r2SCAN predicts that Zr3N2 (R-3m, rhombohedral) (ε_[1-100] = -2.4%, uniaxial) has a cell parameter a of 3.211 Å, a c-axis length of 23.79 Å, a ρ of 6.969 g/cm^3, a ⟨d_NN⟩ of 2.267 Å, a minimum distance from N to its nearest neighbors of 2.265 Å and a longest N bond length in the first coordination shell of 2.312 Å.
r2SCAN predicts that aluminum nitride (AlN) has a cell parameter a of 3.105 Å, a c-axis length of 4.975 Å, a ρ of 3.277 g/cm^3, a ⟨d_NN⟩ of 1.887 Å and a mean N–neighbor distance (4 nearest neighbors) of 1.890 Å. Experiment gives AlN (P63mc) a = 3.11, c = 4.965 Å (cph) and a density of 3.27 g/cm³ (cph, from lattice parameter).
r²SCAN+rVV10 predicts that WMo3S6Te2 (P3m1, trigonal) has a cell parameter a of 3.259 Å, a c-axis length of 25.85 Å, a ρ of 6.420 g/cm^3 and a ⟨d_NN⟩ of 2.464 Å.
r2SCAN gives pyrochlore indium germanate a cell parameter a of 9.738 Å, a ρ of 7.004 g/cm^3 and a ⟨d_NN⟩ of 1.945 Å.
rVV10 gives PtGeS2Se (C2/m, monoclinic) a cell parameter a of 14.69 Å, a cell parameter along the b axis of 3.593 Å, a c-axis length of 9.393 Å, a ρ of 5.842 g/cm^3, a ⟨d_NN⟩ of 2.339 Å and an angle between the a and c axes of the conventional cell of 109.6 degrees.
PBEsol predicts that silver hexafluoroantimonate(V) (AgSbF6) (R-3, rhombohedral) (remark: doubtful) has a cell parameter a of 5.687 Å and a c-axis length of 15.14 Å.
HSE06+D3 gives TeSe2 (R-3m) a cell parameter a of 3.913 Å, a c-axis length of 19.11 Å, a ρ of 5.613 g/cm^3, a ⟨d_NN⟩ of 2.789 Å, a minimum distance from Te to its nearest neighbors of 2.789 Å and a longest Te bond length in the first coordination shell of 2.789 Å.
r2SCAN gives In3Ga2P2Sb3 (R3m, rhombohedral) a cell parameter a of 4.332 Å, a c-axis length of 53.40 Å, a ρ of 5.231 g/cm^3, a ⟨d_NN⟩ of 2.613 Å, a minimum distance from Sb to its nearest neighbors of 2.639 Å and a longest Sb bond length in the first coordination shell of 2.821 Å.
r2SCAN predicts that ZrVSn (I4/mmm) has a cell parameter a of 3.937 Å, a c-axis length of 15.16 Å, a ρ of 7.373 g/cm^3 and a ⟨d_NN⟩ of 2.802 Å.
r2SCAN gives Ti3Sn (Pm-3m, cubic) a cell parameter a of 4.154 Å, a ρ of 6.075 g/cm^3, a ⟨d_NN⟩ of 2.938 Å, a minimum distance from Ti to its nearest neighbors of 2.938 Å and a longest Ti bond length in the first coordination shell of 2.938 Å. Experimentally, Ti3Sn (P63/mmc) has a density of 6 g/cm³.
r2SCAN predicts that tellurium trioxide (TeO3) (Pnna, orthorhombic) has a cell parameter a of 5.141 Å, a cell parameter along the b axis of 4.819 Å, a c-axis length of 8.363 Å, a ρ of 5.630 g/cm^3 and a ⟨d_NN⟩ of 1.921 Å. Experiment gives TeO3 (α) a density of 5.08 g/cm³.
r2SCAN gives Sn9Si (R3m, rhombohedral) a cell parameter a of 4.569 Å, a c-axis length of 55.94 Å, a ρ of 5.402 g/cm^3, a ⟨d_NN⟩ of 2.767 Å, a minimum distance from Sn to its nearest neighbors of 2.612 Å and a longest Sn bond length in the first coordination shell of 2.850 Å.
PBEsol predicts that CuSn4 (Ccce, orthorhombic) (ε_[010] = -1%, uniaxial) has a cell parameter a of 6.303 Å, a cell parameter along the b axis of 11.70 Å, a c-axis length of 6.299 Å, a ρ of 7.698 g/cm^3, a ⟨d_NN⟩ of 2.751 Å and a minimum distance from Cu to its nearest neighbors of 2.751 Å.
r2SCAN predicts that AuCu2SbS4 (I-42m, tetragonal) (ε_[001] = -2%, uniaxial) has a cell parameter a of 5.573 Å, a c-axis length of 10.60 Å, a ρ of 5.792 g/cm^3, a ⟨d_NN⟩ of 2.336 Å, a minimum distance from Au to its nearest neighbors of 2.494 Å and a longest Au bond length in the first coordination shell of 2.494 Å.
r²SCAN+D3(BJ) gives HfZrTiSe6 (P312) (at 0.5 GPa) a cell parameter a of 6.391 Å, a c-axis length of 6.074 Å, a ρ of 6.117 g/cm^3, a ⟨d_NN⟩ of 2.595 Å, a minimum distance from Ti to its nearest neighbors of 2.576 Å and a longest Ti bond length in the first coordination shell of 2.576 Å.
PBEsol predicts that La2FeZnO6 (R-3, rhombohedral) (5 GPa) has a cell parameter a of 5.455 Å, a c-axis length of 12.95 Å, a ρ of 7.394 g/cm^3, a ⟨d_NN⟩ of 1.983 Å, a minimum distance from La to its nearest neighbors of 2.399 Å and a longest La bond length in the first coordination shell of 2.720 Å.
PBEsol gives AgZn4 (C2/m, monoclinic) a cell parameter a of 9.010 Å, a cell parameter along the b axis of 2.808 Å, a c-axis length of 6.565 Å, a ρ of 8.445 g/cm^3, a ⟨d_NN⟩ of 2.673 Å and an angle between the a and c axes of the conventional cell of 119.0 degrees.
r2SCAN predicts that K2BeGeTe4 (I-4, tetragonal) has a cell parameter a of 7.755 Å, a c-axis length of 9.017 Å, a ρ of 4.105 g/cm^3, a ⟨d_NN⟩ of 2.739 Å, a minimum distance from Te to its nearest neighbors of 2.453 Å and a longest Te bond length in the first coordination shell of 2.618 Å.
r2SCAN gives ZrCo2P2 (P-3m1, trigonal) (3 GPa) a cell parameter a of 3.625 Å, a c-axis length of 6.019 Å, a ρ of 6.572 g/cm^3, a ⟨d_NN⟩ of 2.262 Å, a minimum distance from Co to its nearest neighbors of 2.162 Å and a longest Co bond length in the first coordination shell of 2.181 Å.
HSE06 predicts that Ga4C3 (R-3m, rhombohedral) has a cell parameter a of 3.373 Å, a c-axis length of 26.28 Å, a ρ of 6.061 g/cm^3, a ⟨d_NN⟩ of 2.008 Å, a minimum distance from Ga to its nearest neighbors of 1.975 Å and a longest Ga bond length in the first coordination shell of 2.199 Å.
r2SCAN predicts that Sn2Si3 (Imm2, orthorhombic) (6 GPa) has a cell parameter a of 4.033 Å, a cell parameter along the b axis of 4.078 Å, a c-axis length of 28.86 Å, a ρ of 4.501 g/cm^3, a ⟨d_NN⟩ of 2.454 Å and a minimum distance from Si to its nearest neighbors of 2.360 Å.
r2SCAN predicts that Na2AsPS4 (P1, triclinic) (ε_[001] = -1%, uniaxial) has a cell parameter a of 5.601 Å, a cell parameter along the b axis of 5.762 Å, a c-axis length of 6.759 Å, a ρ of 2.493 g/cm^3, a ⟨d_NN⟩ of 2.310 Å and a minimum distance from As to its nearest neighbors of 2.176 Å.
r2SCAN predicts that SrCaO2 (R-3m, rhombohedral) has a cell parameter a of 3.517 Å, a c-axis length of 17.29 Å, a ρ of 4.295 g/cm^3 and a ⟨d_NN⟩ of 2.466 Å.
r2SCAN gives Rh3As2 (P-4m2, tetragonal) a cell parameter a of 3.465 Å, a c-axis length of 6.433 Å, a ρ of 9.861 g/cm^3, a ⟨d_NN⟩ of 2.404 Å and a mean As–neighbor distance (7 nearest neighbors) of 2.488 Å.